Computed values

r2SCAN+rVV10 predicts that Ag2Au3S3 (C2) has a reflectivity at 450 nm of 33 %, a reflectivity at 550 nm of 25 %, a reflectivity at 633 nm of 24 % and a reflectivity at 650 nm of 24 %.
r2SCAN gives BaSr(CN2)Br2 (Cm) a Sr NQCC (absolute value) of 25.2 MHz, a highest ν_NQR(Sr) of 4.17 MHz, an electric field gradient (EFG) Vzz at carbon nuclei of -4.13 ×10²¹ V/m² and a C quadrupolar asymmetry parameter ηQ of 0.04.